Calculations on tetragonal Pd4Bi3 in I4/mmm, No. 139 with r²SCAN yield a bulk elastic modulus of 109 GPa.
Calculations on rhombohedral Cs2K2CdAsP in R3m, No. 160 with r²SCAN yield a bulk elastic modulus of 15 GPa.